## In2Se5 (space group I4/m)
MS0 results
hole effective mass mh* harmonically averaged over directions: 0.725 m_0

## Bi5SbS4Te5 (space group Cm, #8), isolated sheet, 1-layer
r2SCAN+D3(BJ) results
hole effective mass mh* harmonically averaged over directions: 1.176 m_0